formula, space group, case, observed, functional, remark, result
In4PSb3, R3m, (0001)-plane biaxial strain: -1.5%, -, r²SCAN+SOC, doubtful: the gap is so narrow that the bands may be crossed or inverted, calculated smallest direct gap 0.023 eV
HgMgSe2, I-42d, -, -, PET-OMat-S (machine-learned potential), -, volume 28.8 Å³/atom
Al3Ga2O8, C2/m, (010)-plane biaxial strain: -1%, -, r²SCAN, -, longest distance from Al to its first shell of neighbours 1.954 Å; strain normal to the (010) plane 0.651 %
Rb2PbO3, Cmc21, on the lattice of Cs2PbO3, -, TPSSh, -, calculated band gap 2.27 eV
La3TeS2, P-3m1, -, -, HSE, -, lowest optical phonon at the zone centre (negative if imaginary) 83.11 cm⁻¹
zirconium disulphide, R-3m, "+3% equibiaxial strain in (0001), other strain components zero", -, rev-vdW-DF2, -, "energy relative to the unstrained cell 18.45 meV/atom; mean in-plane stress, positive in tension 4.163 GPa"
CoY6O12, R-3, -, -, GGA-PBEsol, -, volume 12.8 Å³/atom
Sc2CS, P63/mmc, -, -, r²SCAN, -, energy of formation -1.60 eV/atom
HgAg2SiSeTe3, Cm, -, -, GGA-PBEsol, -, lowest optical phonon at the zone centre (negative if imaginary) 20.78 cm⁻¹
Ge2SSe3, Pm, at the lattice parameters of Hf2SSe3, -, HSE06+D3(BJ), -, calculated band gap 0.73 eV
magnesium metasilicate, R32, -, "MgSiO3 (enstatite, Pbca): Debye temperature = 734 K (298 K, from elastic constants)", r²SCAN, -, elastic Debye temperature 970.3 K
CdBaOPo, P63mc, "+2.25% equibiaxial strain in (10-10), other strain components zero", -, GGA-PBEsol, -, lowest optical phonon at the zone centre (negative if imaginary) 23.17 cm⁻¹
AlGa3PAs3, Pmm2, uniaxially strained by -1.5% along [010], -, GGA-PBEsol, doubtful, static permittivity 13.8
Cu2ScSi2, I4/mmm, -, -, GGA-PBEsol, -, volume 14.2 Å³/atom
TlAuBr4, C2/m, -, -, r²SCAN+rVV10, -, volume 32.4 Å³/atom
SnAg4Mg, F-43m, -, -, HISS+SOC, -, density of states within about 0.2 eV of the Fermi level 0.147 states/eV per atom
RbCsH2Se2, P1, -, -, HSE, -, energy of mixing from CsHSe and RbHSe in the P-1 structure 5.873 meV/atom
La4Pd2Zn2BC, I4/mmm, -, -, PET-MAD-S 1.6 (machine-learned potential), without LO-TO splitting, top optical phonon 757 cm-1
Ga2ZnSeSTe2, P1, -, -, r²SCAN+D3(BJ)-ATM, doubtful: it includes the strain energy of another functional's geometry, energy of formation -0.63 eV/atom
GaAlZnO4, Imma, -, -, MACE-MPA-0 (machine-learned potential), -, volume 10.3 Å³/atom
InGa2AsSb2, P3m1, -1.2% biaxial strain in the (0001) plane, -, HSE, -, density of states within about 0.2 eV of the Fermi level 0.041 states/eV per atom
Y2Ru3Pt, R-3m, -, -, r²SCAN, -, elastic constant C33 275.3 GPa; elastic constant C44 73.98 GPa; Poisson's ratio (Hill average) 0.344; longitudinal speed of sound in a polycrystal 5.000 km/s; transverse speed of sound in a polycrystal 2.435 km/s; elastic Debye temperature 311.6 K
SnCuLiMgS4, I-4, (001)-plane biaxial strain: +1%, -, SevenNet-l3i5 (machine-learned potential), without LO-TO splitting, top optical phonon 353 cm-1
SnAgSc, P63mc, -, -, r²SCAN, doubtful, resistivity from phonons at 300 K (in the basal plane) 26.25 μΩ cm; resistivity from phonons at 300 K (along c) 74.18 μΩ cm; electron-phonon coupling constant λ 0.087; electrons' mean free path at 300 K 22.66 nm
SnLa2CaO, P4/mmm, -, -, GGA-PBEsol, -, energy of formation -1.58 eV/atom
In2PBi, I-42d, -, -, GGA-PBEsol, -, volume 30.9 Å³/atom
GaTiLu, P4/nmm, -, -, GGA-PBEsol, without LO-TO splitting, top optical phonon 265 cm-1
Ir4Fe, R-3m, -, -, PBEsol+DMFT, -, largest lasting moment of a d shell in the paramagnet 2.048 μB; largest instantaneous moment of a d shell 2.547 μB
TaRhNi4, F-43m, -1.5% biaxial strain in the (001) plane, -, SevenNet-0 (machine-learned potential), without LO-TO splitting, top optical phonon 412 cm-1
Cd5PbTe2S4, P1, -, -, GGA-PBEsol, -, bulk modulus 38 GPa
Ag3Mg2Sr, P6/mmm, -, -, HSE, -, density of states within about 0.2 eV of the Fermi level 0.338 states/eV per atom
Gd2B, R-3m, -, -, HSE, -, net moment 5.39 μB/atom